Simulation summary

We ran optB88-vdW//rev-vdW-DF2 on the Si2Cl6/NiSi(111) adsorption system (Ni/Si-terminated, 7.8 Ni/nm² preadsorbed) (A = 1.16 nm²) (remark: the same calculation in rev-vdW-DF2 missed its lab check on clean surfaces; an adsorbed state may be short-lived; it binds differently on the clean surface) and found that its change in adsorption energy relative to the clean surface (positive = weaker binding) is -0.50 eV.

When the Sn_{Hf}–Li_{i} pair in monoclinic HfO2 (M_tot = 1 μ_B at q = 0, M_tot = 0 μ_B at q = -1, metastable state at q = 0) is calculated with DD-r2SCAN (remark: one charge is never the lowest (negative U); the host also self-traps holes; such barriers missed their lab check, and real ones can be far lower), the activation barrier for capture of a hole at charge -1, Marcus model is 2.31 eV.

When the recoil ejection of Mo from the surface of clean Mo(100) surface after addition of 10.1 S/nm² (θ = 0° kick along the outward normal to Mo, 11.1 eV, anchored by 9 Mo-Mo and 4 Mo-S bonds, 1.56 Å below the highest atom, 0.79 nm² cell, 0 K, single trajectory) is calculated with r2SCAN molecular dynamics, the vertical rise Δz of Mo at 12.8 fs is 0.59 Å, the vertical rise Δz of Mo at 23.74 fs is 1.03 Å, the vertical rise Δz of Mo at 38.67 fs is 1.56 Å, the vertical rise Δz of Mo at 52.04 fs is 2.01 Å, the vertical rise Δz of Mo at 69.43 fs is 2.54 Å and the vertical rise Δz of Mo at 88.99 fs is 3.08 Å.

We ran RPBE//r2SCAN+rVV10 on the reaction B2H6(g) → BH3* + BH3(g) (dissociative adsorption) at the two atoms of one dimer (bare Ge and bare Ge) on otherwise H-covered Ge(001)-(2×1) with an in-plane strain of +1.5% (surface supercell of 2.64 nm²) (remark: r2SCAN+rVV10 missed its lab check on barriers; a lower path may exist; no saddle was found) and found that its activation energy from the adsorbed state is 1.20 eV and its Ea,overall incl. desorption (largest energy increase from any state to a later one) is 1.34 eV.